NaGa₂Al₂ in I4/mmm, #139 / PBEsol / electrical resistivity at 300 K 9.9 uOhm cm
NaLiAu in Fmmm / r²SCAN / electrical resistivity at 300 K 6.3 uOhm cm